| crystal | space group | method | incompressibility [GPa] |
|---|---|---|---|
| AgInTeSe | P21 | MACE-MPA-0 (machine-learned potential) | 36 |
| Y2AgSn | P4/mmm, no. 123 | PET-MAD-S 1.6 (machine-learned potential) | 61 |